First-principles data

r²SCAN predicts that cubic AuCa2Pd (Fm-3m) has a unscreened plasma energy of free electrons of 5.67 eV, a lowest plasmon of 7.73 eV, a plasmonic quality −ε1/ε2 at 633 nm of 1.3, a sunlight absorbed by an opaque piece of 33 %, a daylight through a 10 nm film of 45 % and a mean interband ε2 from 800 to 2500 nm of 16.